{"compound": "antipolar orthorhombic (Pbca) ZrO2 with Ti on 6.25% of the cation sites", "system": "clamped to the polar phase's (001) plane at +3% biaxial strain, in its own lowest orientation, one quasi-random Zr30Ti2O64 cell", "method": "r2SCAN+rVV10", "ECN(Ti)": 5.8, "average bond distance of Ti to its bonded neighbors [Å]": 2.043, "ECN(Zr)": 6.8, "average bond distance of Zr to its bonded neighbors [Å]": 2.168, "ECN(O)": 3.4, "average bond distance of O to its bonded neighbors [Å]": 2.154}
{"compound": "polar orthorhombic Hf0.5Zr0.5O2 with Ti substituting for 6.25% of the cations", "system": "(001) film at 0% biaxial strain, one quasi-random Hf15Zr15Ti2O64 cell", "method": "r2SCAN+rVV10", "ECN(Ti)": 5.9, "average bond distance of Ti to its bonded neighbors [Å]": 2.014, "ECN(Hf)": 6.8, "average bond distance of Hf to its bonded neighbors [Å]": 2.130, "ECN(Zr)": 6.7, "average bond distance of Zr to its bonded neighbors [Å]": 2.143}
{"compound": "polar orthorhombic HfO2 with Ti substituting for 6.25% of the cations", "system": "(111) film at 0% biaxial strain, one quasi-random Hf30Ti2O64 cell", "method": "r2SCAN+rVV10", "ECN(Ti)": 6.0, "average bond distance of Ti to its bonded neighbors [Å]": 2.022, "ECN(Hf)": 6.8, "average bond distance of Hf to its bonded neighbors [Å]": 2.129, "ECN(O)": 3.4, "average bond distance of O to its bonded neighbors [Å]": 2.120}
{"compound": "rutile TiO2 with 2 Ti replaced by Al and 1 oxygen vacancy in a supercell of 8 formula units", "system": "lowest arrangement found, (101) film at -1% biaxial strain, space group P1", "method": "r2SCAN+rVV10", "remark": "not checked against measurements", "effective co-ordination number of titanium": 5.4, "largest deviation of Ti from its ideal lattice site [Å]": 0.43, "largest deviation of O from its ideal lattice site [Å]": 0.28}